First-principles data

We ran rev-vdW-DF2 on hexagonal WNb2S6 (space group P-6m2) and found that its formation energy is -1.1 eV atom⁻¹.